Calculated properties

## monoclinic NbS2Cl2 (space group C2/m, No. 12)
r2SCAN+rVV10 results
highest phonon frequency: 601 cm-1
mean phonon frequency: 244 cm-1
Debye temperature of the mean phonon frequency: 468 K
widest phonon gap: 215 cm-1
zero point energy: 45.4 meV/atom
isochoric specific heat at 298 K: 0.479 J/(g K)